| formula | symmetry | case | method | remark | result |
|---|---|---|---|---|---|
| dissociation of adsorbed SiFI<sub>2</sub> into adsorbed SiFI and I on the Co/Si-terminated CoSi(100) surface | - | - | harmonic transition-state theory on RPBE//rev-vdW-DF2 | - | log10 of the forward rate constant in s⁻¹ at 200 °C 10.1; log10 of the forward rate constant in s⁻¹ at 300 °C 10.6; log10 of the forward rate constant in s⁻¹ at 400 °C 10.9; log10 k<sub>b</sub> (s⁻¹ per site, unit coverages) at 300 °C 10.4 |
| antipolar o-Hf<sub>0.5</sub>Zr<sub>0.5</sub>O<sub>2</sub> (Pbca) containing 6.25% Al and 6.25% Ga on a cation basis plus compensating V_O on 3.12% of the O sublattice | - | fully relaxed Hf<sub>14</sub>Zr<sub>14</sub>Al<sub>2</sub>Ga<sub>2</sub>O<sub>62</sub> supercell, one special quasi-random structure | GGA-PBEsol | not checked against measurements; the polar phase is strongly distorted | ΔE vs. Pca2_1 14.4 meV per formula unit |
| amorphous SnO<sub>2</sub> network | - | reaction Sn-O + HF → Sn-F + H-O of one molecule with one Sn-O bond, for one 1.93 Å Sn–O bond chosen for its low-energy transition state, attacked Sn coordinated by 5 O, leaving O by 2 Sn, Sn–O–Sn angle 141° | r2SCAN+rVV10 | this method missed its lab check on reaction energies; a learned potential made the glass; other bonds change too; the search is unsure in glasses with a metal; the molecule falls apart with no barrier; the attacked bond doesn't fully break | net reaction energy E<sub>rxn</sub> (reference: molecule in vacuum and empty glass matrix, negative values favorable) -1.67 eV |
| amorphous Ga-Zn oxide (Ga:Zn = 1:2) | - | O atom (bonded to 3 Zn; 2.76 Å from the defect) at an O vacancy holding two H (charge 0; as two H on metals; the missing O was bonded to 1 Ga and 3 Zn; nearest metals Zn at 1.6 Å, Ga at 1.9 Å, Zn at 1.9 Å, Zn at 3.0 Å and Zn at 3.2 Å) | r²SCAN | not checked against measurements; a learned potential made the glass; with the core hole its sign may differ | initial-state O 1s core-level shift (CLS) from the mean O binding energy in the defect-free film -0.66 eV; initial-state contribution to the O 1s binding energy shift, referenced to the same atom with no defect present -0.13 eV |
| HfZrO4 | Pc | F on O's site, polar orthorhombic phase, Hf and Zr in alternate (001) planes, charge 0, spin 1/2, on the O site with 1 Hf and 2 Zr at a mean 2.11 Å, about C1 symmetry, nucleus: Hf with 7 O at 2.05 to 2.25 Å, 3.25 Å from the atom with the most spin | HSE | - | spin-up minus spin-down electron count in the atom's Voronoi cell 0.069 electrons; integrated p spin density inside the atomic PAW sphere 0.001 electrons; d-projected spin magnetization within the atom's PAW sphere 0.055 electrons |
| IrO(acac)* → IrO* + acac* on Ir(211) | - | acac: acetylacetonate | optB88-vdW//rev-vdW-DF2 | the same calculation in rev-vdW-DF2 missed its lab check; the barrier may be too low, as DFT didn't follow the whole path | energy barrier for the surface reaction from the adsorbed initial state 0.51 eV |
| gas-phase dissociative ionization e⁻ + PH(tBu) → PH⁺ + tBu + 2 e⁻ | - | - | PBE0-D3(BJ)//ωB97X-D3(BJ) | not checked against measurements | thermodynamic threshold (T = 0 K) 12.73 eV |
| gaseous WOF4(NH2Me) | - | - | PBE0-D3(BJ) | - | total dipole moment 5.11 D; ε<sub>HOMO</sub> -9.35 eV; calculated ΔE<sub>HOMO</sub>-LUMO 6.28 eV; E<sub>ZPE</sub> 212.2 kJ/mol; entropy at 298 K and standard pressure 427 J/(mol K); harmonic frequency of the strongest IR band 667 cm-1 |
| TiCl<sub>4</sub>* on Si-terminated C54-TiSi<sub>2</sub>(111) precovered by Cl* at 10.3 nm⁻² | - | slab area 1.36 × 10⁻¹⁴ cm² per cell | r2SCAN+rVV10//rev-vdW-DF2 | the same calculation in rev-vdW-DF2 missed its lab check on clean surfaces; the surface itself rearranges; the layer rearranges into a lower form than its reference; it may split as it lands; may include a further rebuilding of the surface; it binds differently on the clean surface | E<sub>ads</sub> − E<sub>ads</sub>(clean surface), positive if weaker 0.30 eV |
| reactant complex of the gas-phase abstraction WH2Cp2 + OH → WHCp2 + H2O | - | S = 1/2 | PW6B95-D3(BJ)//ωB97X-D3(BJ) | not checked against measurements; strong spin-orbit coupling is left out | relative enthalpy ΔH at 298 K (isolated reactants taken as zero) -121.1 kJ/mol |
| amorphous Si<sub>3</sub>N<sub>4</sub> with surface densities of 4.3 NH<sub>2</sub> and 4.3 NH per nm² | - | reaction N-H* + MoO2(acac)2 → N-MoO2(acac)* + Hacac (MoO2(acac)2 = bis(acetylacetonato)dioxomolybdenum), surface cell area 2.33 nm², p = 10 Pa | transition-state theory on r2SCAN+rVV10 | not checked against measurements; its edge-sharing tetrahedra may be unusually reactive; one patch of a glass that a learned potential made; the slab has a lower form | E<sub>a</sub>,des of the gaseous product at 250 °C (Arrhenius) 0.68 eV; lg(A/s⁻¹), desorption of the gaseous product, T = 250 °C 18.3; log10 k in s⁻¹ for the product desorption step at 250 °C 11.8 |
| Ca/Si co-substituted wurtzite AlN with cation-site fractions of 8.33% Ca and 8.33% Si | - | (0001) film, -1% epitaxial strain, one Al<sub>40</sub>Ca<sub>4</sub>Si<sub>4</sub>N<sub>48</sub> SQS supercell | r2SCAN+rVV10 | - | average Born effective charge of Al perpendicular to the c axis 2.55 e; mean Born dynamical charge of Al along [0001] or [001] (c axis) 2.69 e; average Born effective charge of Ca perpendicular to the c axis 2.18 e; mean Born dynamical charge of Ca along [0001] or [001] (c axis) 2.22 e; average Born effective charge of Si perpendicular to the c axis 3.10 e; mean Born dynamical charge of Si along [0001] or [001] (c axis) 3.31 e |